Calculated properties

Formula; Case; Theory; Remark; Result
Fe_3/ML-MoTe2 (ML = monolayer); lowest-energy flat-lying configuration; r2SCAN+rVV10; the flat form isn't level; "shortest Fe-Fe distance within the cluster 2.25 Å; shortest distance to a surface Te atom 2.50 Å; net Bader charge on the cluster 0.59 e; net Hirshfeld spin moment on the cluster 8.7 μB; adhesion energy against the free cluster frozen in this shape (positive if bound) 2.38 eV"
a 5-atom Fe cluster on TiN(111), with a full layer of O in the places of the next N; lowest heaped or upright form; r2SCAN+rVV10; an idealized termination; "shortest Fe-Fe distance within the cluster 2.29 Å; shortest distance to a surface O atom 2.04 Å; net Bader charge on the cluster 2.76 e; net Hirshfeld spin moment on the cluster 16.8 μB; adhesion energy against the free cluster frozen in this shape (positive if bound) 5.45 eV"
Fe3 cluster adsorbed on Si(111) with 1 ML H (H to top Si atom ratio of 1:1); minimum-energy geometry found, adsorbate–surface reaction allowed; r2SCAN+rVV10; "an atom lies within the surface; the lowest form lies wholly beneath the top layer; it reacts with the surface, and a lower structure may well be missing"; "shortest Fe-Fe distance within the cluster 2.58 Å; shortest distance to a surface Si atom 2.31 Å; net Hirshfeld spin moment on the cluster 1.9 μB; adhesion energy against the free cluster frozen in this shape (positive if bound) 7.06 eV"
Fe_n cluster (n = 4) on silylated α-cristobalite SiO2(101) (OSiMe3 coverage 2.4 nm⁻², OH coverage 2.4 nm⁻²); most favorable stacked or standing-up configuration; r2SCAN+rVV10; "may include a change of the surface itself; an atom lies within the surface"; "shortest Fe-Fe distance within the cluster 2.26 Å; shortest distance to a surface O atom 1.99 Å; net Bader charge on the cluster 0.93 e; net Hirshfeld spin moment on the cluster 11.9 μB; adhesion energy against the free cluster frozen in this shape (positive if bound) 1.63 eV"